LDA gives AgAuHgSiTe4 (space group #82) a highest Γ-point phonon frequency of the simulation cell of 339.1 cm⁻¹ and a mixing energy relative to Ag2HgSiTe4 and Au2HgSiTe4 in the I-42m structure of 1.023 meV atom⁻¹.

LDA predicts that Ga2Al3As5 (space group #160) has a computed direct gap E_g,dir of 0.695 eV.

HSE06@PBE predicts that CuPt-ordered GaAlAs2 has a computed largest energy gap near the Fermi level of 1.533 eV and a computed highest occupied to lowest unoccupied eigenvalue gap of 1.533 eV.

rev-vdW-DF2 gives Li2Mg4CoAu (space group #166) a computed band gap of 0.00 eV.

GGA-PBEsol predicts that a neutral vacancy on the silicon sublattice in HfPtSi (space group #62) (simulation box of 24 atoms) has a mean outward NN displacement Δr around the defect of -0.071 angstrom and a maximum host-atom displacement Δr_max of 0.159 angstrom.

HSE gives SnSiO4 (space group #113) a computed largest energy gap near the Fermi level of 3.857 eV and a computed highest occupied to lowest unoccupied eigenvalue gap of 3.857 eV.

PBE0@PBE gives a free-standing 2D crystal of La2GeBr2 (space group #166) (2 ML) a computed band gap of 1.37 eV.

PET-OMat-S (machine-learned potential) predicts that antimony incorporated on the germanium sublattice (site 1 of 2) in GeSi6 (space group #1) (sublattice concentration 1/4) has an energy of substitution of 0.91 eV.

GGA-PBE gives a neutral vacancy on the oxygen sublattice (site 2 of 2) in HfZrGe2O8 (space group #5) (24-atom supercell, referenced to the pure elements) (remark: doubtful: it relaxed to a cell whose proportions differ from the given one's by over 8%) an E_form of 3.80 eV.

GGA-PBEsol gives NaCoF4 (space group Cmmm) a length of lattice vector a of 6.877 angstrom, a b-axis lattice constant of 7.134 angstrom and a unit cell dimension c of 3.120 angstrom.

PET-OMAD-S (machine-learned potential) gives a neutral silicon antisite on the germanium site (3-fold site) in SnSi2CGe2 (space group #156) (54-atom supercell, -2% in-plane biaxial strain, (0001)-oriented in the ordered crystal's frame, pure-element reservoirs) an E_form of -0.05 eV.

rev-vdW-DF2 gives Sn substituting for As in Ag3AsO4 (space group P-43n) (1 in 4) (remark: doubtful: it includes the strain energy of another functional's geometry) an energy of substitution of 0.68 eV.

r²SCAN predicts that the (010) surface of SiSn (space group #44) (H-terminated 7.4 Å slab) has an ionization potential of 4.84 eV.

PET-MAD-S 1.6 (machine-learned potential) gives the (11-20) surface of PdAuSn2 (space group #164) (8.5 Å thin film) a surface energy per unit area of 0.90 J/m2.

PET-OMat-S (machine-learned potential) predicts that Al substituting for Si in TiSiC2 (space group R3m) (under -1% of biaxial strain in the (0001) plane (on the ordered crystal's own axes), 1 in 16) has an energy of substitution of 0.96 eV.

PBE+D3(BJ) gives vanadium incorporated on the tungsten sublattice (next to 3 S and 3 Te) in W2S3Te (space group #160) (sublattice concentration 1/8) (remark: doubtful) a net spin magnetization integrated over the cell of 0.120 μ_B and a max. atomic spin moment m_s of 0.064 μ_B.

PET-OMat-S (machine-learned potential) predicts that In3Al2As4Sb (space group #160) has a formation energy per atom of -0.24 eV per atom.

PBE+D3(BJ) gives a free-standing 2D crystal of HfTe3 (space group #11) (2 ML) (remark: doubtful) a cleavage energy E_cl of 0.72 J/m2.

optB88-vdW gives a neutral vacancy on the silicon sublattice (next to 3 Mo, 5 Si and 2 W) in W2MoSi6 (space group #69) (simulation box of 27 atoms) a D(E) averaged from about 0.4 eV below to about 0.4 eV above E_F of 0.342 states/eV per atom.

HSE06@PBE predicts that a (110) film of GaAlN2 (about 10 Å thick ({100} on the underlying cubic axes), with Y for the outermost Al) has a computed band gap of 1.65 eV.

revPBE+D3(BJ) predicts that AlGa5As6 (space group P31m) (remark: doubtful: it includes the strain energy of another functional's geometry) has a mixing energy relative to GaAs and AlAs in the P63mc structure of 1.777 meV atom⁻¹.

CHGNet 0.3.0 (machine-learned potential) gives CuNi2O4 (space group #227) a mixing energy relative to Ni3O4 and Cu3O4 in the Fd-3m structure of -15.92 meV atom⁻¹.

HSE06+D3(BJ) gives the (111) surface of cuprite-type Ag2O (8.2 Å thin film) a conduction band minimum below the vacuum level of 4.02 eV.

SCAN predicts that the (11-20) surface of ScAlSb2 (space group #160) (4.5 Å thin film) (remark: doubtful: it includes the strain energy of another functional's geometry) has a surface energy per unit area of 0.45 J/m2.